Compound & System & Theory & Remark & Result \\
\hline
Cl_O in low-density a-InGaZnO$_4$ (5.24 g/cm³) & mean of the values at the individual sites & DD-PBE0 & a learned potential made the glass; not checked against measurements & reaction energy of filling the O vacancy (negative if favourable) (from ½Cl2, charge 0 when empty and +1 when filled, Fermi level at the conduction band minimum) -1.71 eV; reaction energy of filling the O vacancy (negative if favourable) (from ½Cl2, charge +2 when empty and +1 when filled, Fermi level at the conduction band minimum) -3.18 eV \\
substitutional nitrogen impurity (N_O) in an amorphous oxide of In and Zn in the atomic ratio 5:1 & at an O site originally bonded to Zn at 2.04 Å, In at 2.27 Å, In at 2.32 Å, In at 2.43 Å, In at 2.53 Å & r2SCAN & a learned potential made the glass; not checked against measurements, and a related check on crystals missed; one site in one model & reaction energy of filling the O vacancy (negative if favourable) (from ½N2, charge +2 when empty and -1 when filled, Fermi level at the conduction band minimum) 1.99 eV \\